{"formula": "gas-phase dissociative electron attachment e⁻ + HfCl2(OEt) → HfCl(OEt) + Cl⁻", "xc": "ωB97M-V//ωB97X-D3(BJ)", "remark": "not checked against measurements; the spin-orbit correction may lower a closed shell slightly too much", "thermochemical threshold energy at 0 K [eV]": 1.44}
{"formula": "isolated neutral Zr–Sn atom pair", "case": "lowest electronic state found, relative to the separate atoms", "xc": "scalar-relativistic MP2", "remark": "not checked against measurements", "interaction energy (1 Å apart) [eV]": 233.6, "interaction energy (1.1 Å apart) [eV]": 154.7, "interaction energy (1.2 Å apart) [eV]": 104.0, "interaction energy (1.3 Å apart) [eV]": 70.19, "interaction energy (1.4 Å apart) [eV]": 47.35, "interaction energy (1.5 Å apart) [eV]": 31.67}
{"formula": "isolated neutral Br–Y atom pair", "case": "lowest electronic state found, spin-unrestricted", "xc": "scalar-relativistic r²SCAN", "expectation value of S² (1.3 Å apart)": 6.01, "expectation value of S² (1.4 Å apart)": 2.01, "expectation value of S² (1.5 Å apart)": 0.00, "expectation value of S² (1.6 Å apart)": 0.00, "expectation value of S² (1.8 Å apart)": 0.00, "expectation value of S² (2 Å apart)": 0.00}
{"formula": "amorphous InGaZnO4", "case": "Ga atom (bonded to 4 O; 3.30 Å from the defect) at interstitial H (charge -1; as a hydroxyl; nearest metals Zn at 2.6 Å, Zn at 2.7 Å, In at 2.7 Å, Ga at 3.1 Å and Ga at 3.3 Å)", "xc": "HSE06 on r²SCAN geometries", "remark": "such values missed their lab check; a learned potential made the glass; metals trap two of the electrons, and in HSE06 such forms are almost never as stable as charge +1; includes a lasting rearrangement of the glass; the sign means little, as η is near 1", "quadrupole coupling C_Q of ⁷¹Ga [MHz]": -15.7}
{"formula": "reaction Ru(acac)2(CO)2* → Ru(acac)2(CO)* + CO* on Ru(0001) precovered with 1.9 acac per nm²", "case": "1.59 nm² cell, acac: acetylacetonate", "xc": "rev-vdW-DF2", "remark": "this method missed its lab check on clean surfaces' barriers; the saddle has no imaginary mode on a rigid slab; it binds differently on the clean surface", "energy of the transition state less that on the clean surface, both relative to the gas [eV]": 1.16}
{"formula": "Ta2Be17", "sg": "R-3m", "case": "r2SCAN structure", "xc": "r²SCAN + Boltzmann transport with a constant mean free path", "remark": "not checked against measurements", "transverse orbital magnetoresistance Δρ/ρ (averaged over three axes, with field times mean free path at 100 T nm) [%]": 1.7, "transverse orbital magnetoresistance Δρ/ρ (averaged over three axes, with field times mean free path at 1000 T nm) [%]": 44, "longitudinal orbital magnetoresistance Δρ/ρ (averaged over three axes, with field times mean free path at 100 T nm) [%]": 1.1, "longitudinal orbital magnetoresistance Δρ/ρ (averaged over three axes, with field times mean free path at 1000 T nm) [%]": 35}
{"formula": "diamond cubic elemental silicon", "case": "zinc-vacancy complex (V_Si–Zn_Si), net spin 0 μB at charge 0 and 1 μB at charge -1", "xc": "hybrid DFT (HSE06)", "remark": "it has rearranged away from the named sites; from an extrapolated curve; such barriers missed their lab check, and real ones can be far lower", "classical capture barrier from the configuration-coordinate curves (electron capture at charge 0) [eV]": 1.21}
{"formula": "gas-phase reaction Sn(GeH3)Cl3 → SnCl3 + GeH3", "xc": "ωB97M-V//PBE0-D3(BJ)", "bond dissociation enthalpy at 298 K [kJ/mol]": 253.0, "Gibbs energy of reaction at 298 K and 1 bar [kJ/mol]": 204, "Gibbs energy of reaction at 500 K and 1 bar [kJ/mol]": 169, "Gibbs energy of reaction at 700 K and 1 bar [kJ/mol]": 134}
{"formula": "gas-phase dissociative electron attachment e⁻ + SnMe3(NMe2) → SnMe2(NMe2) + CH3⁻", "xc": "PBE0-D3(BJ)//ωB97X-D3(BJ)", "remark": "not checked against measurements", "thermochemical threshold energy at 0 K [eV]": 2.77}
{"formula": "pre-reaction complex of the gas-phase ligand exchange TiF₄ + Al(CH₃)₂Cl → TiClF₃ + Al(CH₃)₂F", "case": "singlet", "xc": "PBE0-D3(BJ)//ωB97X-D3(BJ)", "remark": "not checked against measurements", "enthalpy at 298 K relative to the separated reactants [kJ/mol]": -47.5}
{"formula": "gaseous BiCl3⁺", "case": "doublet, cation of: bismuth trichloride", "xc": "ωB97X-D3(BJ)", "Hirshfeld charge on the Bi atom [e]": 0.87, "least positive Hirshfeld charge on one Cl atom [e]": -0.05, "most positive Hirshfeld charge on one Cl atom [e]": 0.09, "Hirshfeld spin population on the Bi atom": -0.01, "lowest Hirshfeld spin population on one Cl atom": -0.01, "highest Hirshfeld spin population on one Cl atom": 0.51}
{"formula": "electron-induced heterolytic cleavage CF₃ → CF₂⁺ + F⁻ in the gas phase", "xc": "r²SCAN-D4//ωB97X-D3(BJ)", "remark": "not checked against measurements", "thermochemical threshold energy at 0 K [eV]": 11.71}
{"formula": "amorphous InGaZnO_x (In/Ga/Zn molar ratio 1/1/2)", "case": "Zn atom (bonded to 4 O; 2.48 Å from the defect) at interstitial H (charge -1; as a hydroxyl; nearest metals Zn at 2.5 Å, Zn at 2.6 Å, Ga at 2.9 Å, In at 3.4 Å and Ga at 3.5 Å)", "xc": "HSE06 on r²SCAN geometries", "remark": "such values missed their lab check; a learned potential made the glass; metals trap two of the electrons, and in HSE06 such forms are almost never as stable as charge +1", "quadrupole coupling C_Q of ⁶⁷Zn [MHz]": 23.9}
{"formula": "gas-phase reaction ReCp(CO)2(py) → ReCp(CO)(py) + CO", "case": "py: pyridine", "xc": "ωB97M-V//PBE0-D3(BJ)", "remark": "not checked against measurements; a ground state's spin is unsure", "bond dissociation enthalpy at 298 K [kJ/mol]": 267.4, "Gibbs energy of reaction at 298 K and 1 bar [kJ/mol]": 220, "Gibbs energy of reaction at 500 K and 1 bar [kJ/mol]": 186, "Gibbs energy of reaction at 700 K and 1 bar [kJ/mol]": 153}
{"formula": "tetragonal CoGa₃", "sg": "P4₂/mnm", "xc": "DFT (r2SCAN)", "lattice constant a [Å]": 6.179, "lattice constant c [Å]": 6.401, "experimental value": "a = 6.26, c = 6.48 Å (CoGa3 type, tP16)"}
{"formula": "breaking of the Y-O bond in a cluster model of Y₂O₃, Y(OH)₂(H₂O)-OY(OH)₂(H₂O), on reaction with H₃PO₄ in the aqueous phase", "case": "3 further explicit waters, etchant at 1 mol/L, a path on which the metal first binds the new group", "xc": "LC-ωPBE-D3(BJ)/SMD//B3LYP-D4", "remark": "this method missed its lab check; the metal has fewer neighbors than in many solids, so may react far more easily than its film; the metal may hold too few waters; ωB97M-V's barriers on metals are below measured ones; forms with a further bridge, which can be much lower, were left out", "Gibbs energy barrier at 25 °C (largest rise from the reactants or any minimum reached first) [kJ/mol]": 47.6, "log10 of the Eyring rate per bond in s⁻¹ (25 °C, 1 mol/L of etchant)": 4.5}